Computed values

- amorphous HfO2 with 6.7 OH per nm², reaction [C8H17O3P]H* + HfCp(NMe2)3 → [C8H17O3P]Hf(C5H5)(NMe2)2* + HNMe2 (HfCp(NMe2)3 = (cyclopentadienyl)tris(dimethylamido)hafnium) at a full inhibitor layer of octylphosphonic acid (bound by OctPO3H2 + OH* → PC8H17O3* + H* + H2O; 5.0 per nm²), 1.19 nm² cell: rev-vdW-DF2//r2SCAN+rVV10 (remark: not checked against measurements; from a constrained structure, not a true saddle; one patch of a glass that a learned potential made; the reference layer relaxed to a lower form) E_TS relative to the separated reactants 7.65 eV, energy barrier with respect to the adsorbed state 8.22 eV
- Ru(0001) (clean surface), reaction [C6H5N]H* + Rh(acac)3 → [C6H5N]Rh(acac)2* + Hacac (Rh(acac)3 = tris(acetylacetonato)rhodium) at a full inhibitor layer of aniline (bound by aniline → C6H6N* + ½ H2; 1.9 per nm²), 1.57 nm² supercell: r2SCAN+rVV10 (remark: not checked against measurements; the top may be a constrained point on the way into the layer) E_TS relative to the separated reactants 0.49 eV, energy barrier with respect to the adsorbed state 1.51 eV
- amorphous SiO2 surface with an OH density of 4.1 nm⁻², reaction [C8H17O3P]H* + Ru(EtCp)2 → [C8H17O3P]Ru(EtCp)* + EtCpH (Ru(EtCp)2 = bis(ethylcyclopentadienyl)ruthenium) at a full inhibitor layer of octylphosphonic acid (bound by OctPO3H2 + OH* → PC8H18O3* + H2O; 4.1 per nm²), 1.45 nm² supercell: HSE06-D3(BJ)//r2SCAN+rVV10 (remark: not checked against measurements; from a constrained structure, not a true saddle; one patch of a glass that a learned potential made; the slab has a lower form) E_TS relative to the separated reactants 5.53 eV, energy barrier with respect to the adsorbed state 6.17 eV
- W(110) (clean surface), reaction HfCpCl3 → C5H4Cl3Hf* + H* (by C-H scission; HfCpCl3 = trichloro(cyclopentadienyl)hafnium) at a full inhibitor layer of aniline (bound by aniline → C6H6N* + ½ H2; 2.7 per nm²), 1.48 nm² supercell: optB88-vdW//r2SCAN+rVV10 (remark: not checked against measurements) E_TS relative to the separated reactants 0.63 eV, energy barrier with respect to the adsorbed state 1.49 eV, transition-state destabilization by the inhibitor (positive if raised), inhibited minus uninhibited surface at their respective best sites 2.83 eV, reaction energy from the separated reactants to the adsorbed products 0.04 eV
- Cu(111) (clean surface), reaction Ru(chd)(CO)3 → Ru(chd)(CO)2* + CO* (Ru(chd)(CO)3 = tricarbonyl(1,3-cyclohexadiene)ruthenium) at a full inhibitor layer of acetic acid (bound by AcOH → C2H3O2* + ½ H2; 6.7 per nm²), less one molecule per cell,, 1.48 nm² supercell: r2SCAN+rVV10 (remark: not checked against measurements; an unconfirmed saddle) E_TS relative to the separated reactants 1.01 eV, energy barrier with respect to the adsorbed state 1.69 eV, transition-state destabilization by the inhibitor (positive if raised), inhibited minus uninhibited surface at their respective best sites 2.06 eV
- NH2/OH/NH-terminated amorphous Si2N2O (1.7, 3.4 and 3.4 groups/nm², respectively), reaction O-H* + Ru(EtCp)2 → O-Ru(EtCp)* + EtCpH (Ru(EtCp)2 = bis(ethylcyclopentadienyl)ruthenium) at a full inhibitor layer of (dimethylamino)trimethylsilane (bound by SiMe3(NMe2) + H* → SiC3H9* + C2H7N; 2.5 per nm²), 1.18 nm² supercell: ωB97M-V//r2SCAN+rVV10 (remark: not checked against measurements; from a constrained structure, not a true saddle; its edge-sharing tetrahedra may be unusually reactive; one patch of a glass that a learned potential made; the slab has a lower form) E_TS relative to the separated reactants 4.20 eV, energy barrier with respect to the adsorbed state 4.99 eV, transition-state destabilization by the inhibitor (positive if raised), inhibited minus uninhibited surface at their respective best sites 2.76 eV
- Mo(110) (clean surface), reaction Si(OH)(OtBu)3 → Si(OtBu)3* + OH* (Si(OH)(OtBu)3 = tris(tert-butoxy)(hydroxy)silane) at a full inhibitor layer of aniline (bound by aniline → C6H6N* + ½ H2; 2.6 per nm²), less one molecule per cell,, 1.54 nm² supercell: r2SCAN+rVV10 (remark: not checked against measurements; from a constrained structure, not a true saddle) E_TS relative to the separated reactants 0.31 eV, energy barrier with respect to the adsorbed state 1.77 eV, transition-state destabilization by the inhibitor (positive if raised), inhibited minus uninhibited surface at their respective best sites 2.21 eV
- amorphous Al2O3 surface with an OH density of 7.2 nm⁻², reaction O-[C3H9Si]* + ZnEt2 → O-ZnEt* + [C3H9Si]Et (ZnEt2 = diethylzinc) at a full inhibitor layer of (dimethylamino)trimethylsilane (bound by SiMe3(NMe2) + H* → SiC3H9* + C2H7N; 2.7 per nm²), less one molecule per cell,, 1.11 nm² supercell: ωB97M-V//r2SCAN+rVV10 (remark: not checked against measurements; one patch of a glass that a learned potential made; the slab has a lower form) E_TS relative to the separated reactants 1.18 eV, energy barrier with respect to the adsorbed state 2.47 eV, reaction energy from the separated reactants to the adsorbed products -0.02 eV, reaction energy between isolated reactants and isolated products 0.63 eV